Task: estimate the r²SCAN+rVV10 result for NbP₂Se₆ in P1.
Answer: E_form -0.35 eV/atom